SiH2Br2 adsorbed on the Mo(110) surface
functional: detailed balance with unit sticking on optB88-vdW//rev-vdW-DF2
remark: the same calculation in rev-vdW-DF2 missed its lab check on binding energies; some starts fell apart, so it may be short-lived
log10(k_des/s⁻¹) at 200 °C: -10.5
log10(k_des/s⁻¹) at 300 °C: -5.8
log10(k_des/s⁻¹) at 400 °C: -2.5

CH2CHCHCH2 adsorbed on Ru(0001)
functional: detailed balance with unit sticking on optB88-vdW//rev-vdW-DF2
remark: the same calculation in rev-vdW-DF2 missed its lab check on binding energies
log10(k_des/s⁻¹) at 200 °C: -6.2
log10(k_des/s⁻¹) at 300 °C: -2.0
log10(k_des/s⁻¹) at 400 °C: 1.0